Calculated properties

[rev-vdW-DF2] SiClCH2CHCH2 dissociation into CH2CHCH2 and SiCl on the Ni-terminated (100) surface of δ-Ni2Si (lattice axes b < a < c) (remark: this method missed its lab check; the surface itself rearranges): forward activation barrier from the adsorbed reactant = 0.70 eV
[RPBE//rev-vdW-DF2] CH2CHCHC(a) → CHCHCHC(a) + H(a) on the Mo(110) facet: forward activation barrier from the adsorbed reactant = 0.35 eV